formula; space group; system; functional; result
Ba₂InOsO₆; Fm3̄m, no. 225; Mössbauer hyperfine parameters of 189Os; r2SCAN; "quadrupole coupling (Os) 0.02 mm/s; field gradient Vzz (Os) 0.025 ×10²¹ V/m²; field gradient's asymmetry (Os) 0.00"
Ca₂IrAu₃Ga₄; P4̄m2, no. 115; Mössbauer hyperfine parameters of 193Ir; r2SCAN; "quadrupole splitting (Ir) -0.20 mm/s; field gradient Vzz (Ir) -1.30 ×10²¹ V/m²; field gradient's asymmetry (Ir) 0.00"
NaFeVS₃; P2₁/m, no. 11; -; r2SCAN shifted to the HSE06 gap; "calculated onset above band gap 0.07 eV; onset of direct absorption at 10 per μm 2.09 eV; direct absorption at 589 nm 12 per μm; efficiency of an ideal solar cell 0.5 μm thick by direct absorption 27.6 %"
Bi₆HfO₈(PO₄)₂; C2, no. 5; Pb-on-Bi substitution, Wyckoff position 4c at (0.01, 0, 0.35), growth conditions giving the defect its lowest formation energy; r2SCAN with HSE06 band edges; formation energy with Fermi level in mid gap 0.31 eV